compound & space group & functional & remark & mixing energy relative to ScVO4 and YVO4 in the I41/a structure [meV atom⁻¹] \\
\hline
YScV2O8 & I-4 & DFT-HSE06 & doubtful: it includes the strain energy of another functional's geometry & 12.96 \\